Calculated properties

Trichloro(cyclopentadienyl)hafnium adsorbed on a full inhibitor layer of (dimethylamino)trimethylsilane (bound by SiMe3(NMe2) + H* → SiC3H9* + C2H7N; 2.8 per nm²), less one molecule per cell, on OH-terminated amorphous SiO2 (4.1 OH nm⁻²) (A = 1.45 nm² per cell) was studied in rev-vdW-DF2//r²SCAN+rVV10 (remark: not checked against measurements; one patch of a glass that a learned potential made; the slab has a lower form), where its molecular adsorption energy (negative if bound) equals -0.68 eV.